Computed values

With PET-OMAD-S+D3(BJ) (machine-learned potential), we obtain for Cu4OS in P-43m (+2% uniaxial strain along [111]) an energy relative to the unstrained cell of -1.122 meV/atom and a uniaxial stress, positive in tension of -1.278 GPa.